First-principles data

With HSE06, we obtain for the (010) surface plane of Ge3HfPd3Sc2 [Amm2] (t_film = 17.4 Å) an average DOS within approximately ±0.2 eV of the Fermi level of 0.381 states/eV per atom. With r2SCAN, we obtain for ordered Y2Si0.75Ge1.25O7 [P1] (remark: doubtful: the cell isn't fully relaxed) a ΔEf of -3.10 eV atom⁻¹.